Computed values

r²SCAN on r²SCAN+rVV10 geometries predicts that a B atom (in B2H5; bonded to 3 H and B, and to 2 Ni and Al of the surface) of reacted B2H6 (split into B2H5 (on Al and Ni) and H (on Ni)) on clean NiAl(110) (coverage 1.08 per nm²) (remark: other products may be lower) has a net Bader charge of the boron atom in the ground state of 0.99 e, a QTAIM charge of B in the presence of the core hole, including the hole's charge of -0.73 e and a number of electrons gained by the adsorbate on core-hole formation from Bader analysis, which overestimates the charge transfer of 0.90. r²SCAN on r²SCAN+rVV10 geometries gives a B atom (in B2H5; bonded to 4 H and B) of the adsorbed product of the step O-H* + B2H6 → O-B2H5* + H2 on SiO2(101) (α-cristobalite, single SiOH: 4.9 nm⁻²) (coverage 0.61 per nm²) (remark: the product may have lower forms) a net Bader charge of the boron atom in the ground state of 1.80 e, a QTAIM charge of B in the presence of the core hole, including the hole's charge of -0.14 e and a number of electrons gained by the adsorbate on core-hole formation from Bader analysis, which overestimates the charge transfer of 0.15. r²SCAN on r²SCAN+rVV10 geometries gives a B atom (bonded to 3 O) of gaseous triisopropoxyborane (B(OiPr)3) (isolated molecule) a net Bader charge of the boron atom in the ground state of 2.35 e and a QTAIM charge of B in the presence of the core hole, including the hole's charge of 2.06 e. DFT (r2SCAN) gives an added boron atom in amorphous Ta2N (in one cell, at the highest saddle of the easiest endless path, with nearby atoms N 2.13, Ta 2.15, Ta 2.19, Ta 2.26, Ta 2.31, Ta 2.63 Å away) (remark: a learned potential made the glass) a Bader atomic charge q(B) of -0.96 e, an approximate partial atomic volume of boron of 8.5 Å³ and a largest single-atom displacement in the host matrix (species: Ta) of 0.63 Å. r²SCAN on r²SCAN+rVV10 geometries predicts that a B atom (bonded to 4 H and B) of intact adsorbed B2H6 on clean C54-TiSi2(001) (coverage 0.64 per nm²) (remark: the thin slab distorts; the surface is metastable, as it has a lower form; at best metastable, as a reacted form is lower; a charge-transfer final state, so the main line may lie higher) has a QTAIM charge of B in the presence of the core hole, including the hole's charge of -0.28 e and a number of electrons gained by the adsorbate on core-hole formation from Bader analysis, which overestimates the charge transfer of 0.96. DFT (r2SCAN) predicts that an added boron atom in amorphous MoN (in one cell, at the highest saddle of the easiest endless path, with nearby atoms N 1.43, N 1.45, Mo 2.09, Mo 2.31, Mo 2.40, Mo 2.45, Mo 2.61 Å away) (remark: a learned potential made the glass) has a Bader atomic charge q(B) of 1.51 e, an approximate partial atomic volume of boron of 6.6 Å³ and a largest single-atom displacement in the host matrix (species: Mo) of 0.41 Å. DFT (r2SCAN) gives a complex of gallium-site boron and nitrogen-site fluorine in wurtzite gallium mononitride in P63mc (charge 0, atom: B with 1 F at 1.44 Å and 3 N at 1.61 Å, part of the defect) a net Bader charge on B in the ground state of 2.26 e. r²SCAN on r²SCAN+rVV10 geometries predicts that a B atom (bonded to 3 F, and to O of the surface) of intact adsorbed BF3 on non-crystalline Al2O3 carrying 7.2 fluorine atoms per nm² of surface (coverage 0.90 per nm²) (remark: one small patch, and a learned potential made the glass; the surface is metastable, as it has a lower form; a bond of the surface opens) has a net Bader charge of the boron atom in the ground state of 2.45 e, a QTAIM charge of B in the presence of the core hole, including the hole's charge of 2.28 e and a number of electrons gained by the adsorbate on core-hole formation from Bader analysis, which overestimates the charge transfer of 0.49. DFT (r2SCAN) gives B dopant at an N lattice site, cation-plane coherent TB on (111), in titanium(III) nitride (TiN) in Fm-3m a net atomic charge of B from Bader analysis, site nearest the fault plane of -1.75 e, a dNN(B), site closest to fault plane of 2.113 Å, a Bader charge on B in the bulk-like region far from the fault of -1.79 e, a dNN(B) far from the fault of 2.124 Å and a relaxation volume Ω_rel in the bulk-like region distant from the fault of 3.1 Å³. DFT (r2SCAN) predicts that boron-site magnesium in c-boron nitride (charge -1, atom: B with 4 N at 1.50 to 1.59 Å, 2.6 Å from the defect) has a net Bader charge on B in the ground state of 2.20 e and a shift in the QTAIM atomic charge of B from its value in the defect-free crystal of 0.01 e. r²SCAN on r²SCAN+rVV10 geometries predicts that a B atom (in BCl2; bonded to 2 Cl, and to 2 Ru of the surface) of reacted BCl3 (split into BCl2 (on Ru) and Cl (on Al and Ru)) on bare RuAl(110) (coverage 1.00 per nm²) (remark: other products may be lower) has a net Bader charge of the boron atom in the ground state of 0.84 e, a QTAIM charge of B in the presence of the core hole, including the hole's charge of -0.25 e and a number of electrons gained by the adsorbate on core-hole formation from Bader analysis, which overestimates the charge transfer of 1.30.